crystal; case; functional; remark; result
In-Ga-O in the amorphous phase (In:Ga at. ratio 2:1); "Ga atom (bonded to 5 O; 2.91 Å from the defect) at interstitial H (charge -1; as H on metal; nearest metals Ga at 1.8 Å, In at 1.9 Å, Ga at 2.5 Å, Ga at 2.9 Å and Ga at 3.1 Å)"; r2SCAN meta-GGA; "such values missed their lab check; a learned potential made the glass; usually not the lowest form at this charge"; "quadrupole interaction constant C_Q of the ⁷¹Ga nucleus -12.2 MHz; electric field gradient asymmetry parameter 0.52"
chlorine-covered rutile TiO2(110) with 2.6 on-top and 2.6 bridge-site Cl atoms per nm²; etch step *TiCl2 + *O + HF(g) + HF(g) → *TiCl2-F + *O-H + HF(g), where F is shared with Ti (HF splitting its H-F bond over TiCl2 and O, with a second HF as the proton's relay), initial-state bond distances from one Ti at the site: 1.83, 1.84, 1.96 and 2.01 Å to O, 2.47 and 2.50 Å to Cl, surface cell of 1.15 nm²; r2SCAN+rVV10; "includes the strain of a crowded layer; other bonds change too; sensitive to the slab's thickness; the product isn't quite the equation's"; reaction ZPE change, ΔZPE_rxn (separated products minus separated reactants) 0.14 eV
a-Al2O3 (7.2 OH/nm²); N atom (bonded to 2 C and Mo) of intact adsorbed Mo(NtBu)2(NMe2)2, adsorbate coverage of 0.45 per nm²; HSE06 ΔSCF on r2SCAN+rVV10 geometries; "its lab check passed, but had no case like this; one small patch, and a learned potential made the glass; the surface is metastable, as it has a lower form; at best metastable, as a reacted form is lower; a bond of the surface opens"; N 1s binding energy (referenced to the vacuum level of the adsorbate-free surface, calibrated to one measured line) 403.69 eV
V_O defect in the interface region of a-ZrO2 on a-Al2O3; 0.1 Å deep in a-Al2O3 from interface 1, bonded to 2 Al and 1 Zr, for E_F at the valence band edge of a-ZrO2 and O2 molecules as the reservoir; HSE06 hybrid DFT; "one site in one model; not checked against measurements"; "ΔE_f, charge state +1 2.94 eV; ΔE_f, charge state 0 6.42 eV; ΔE_f, charge state -1 11.08 eV; ΔE_f, charge state -2 16.28 eV"